compound & method & remark & result \\
\hline
P on S's site in free-standing monolayer MoS2 (2H) under 2% biaxial tension & HSE & not checked against measurements & formation energy when neutral (from black P and α-S) 1.93 eV \\
substitutional fluorine on the sulfur sublattice of a suspended 2H-WS2 monolayer at 2% compressive biaxial strain & r2SCAN+rVV10 & a lower bound, as the guest's own compounds aren't counted; not checked against measurements & formation energy when neutral (W-rich, with F from F2 gas) -1.63 eV; formation energy when neutral (S-rich, with F from F2 gas) -0.38 eV \\
in-plane O_Se–O_Se neighbour pair in unsupported monolayer 2H-MoSe2 & HSE & not checked against measurements & formation energy when neutral (from O2 gas and solid Se) -2.23 eV \\
Nb on Mo's site beside O on Te's site in free-standing monolayer 2H-MoTe2 & HSE & not checked against measurements & formation energy when neutral (from bcc Nb, O2 gas, bcc Mo and solid Te) -2.44 eV \\
Te on S's site in free-standing monolayer WSSe (Janus 2H) & r2SCAN+rVV10 & not checked against measurements & formation energy when neutral (from solid Te and α-S) 1.20 eV \\
Au_ad on free-standing ML 2H-WSe2 at 4% tensile biaxial strain & HSE & not checked against measurements & formation energy when neutral (from fcc Au) 2.48 eV \\